Calculated properties

When WAlN2 (space group P3m1) is calculated with PET-OMat-S (machine-learned potential), the C44 is 78.30 GPa, the polycrystalline Poisson's ratio ν (Hill average) is 0.334, the longitudinal wave speed c_L in a polycrystal is 6.314 km/s, the polycrystalline shear wave velocity is 3.155 km/s and the θ_D from the mean sound velocity is 470.6 K.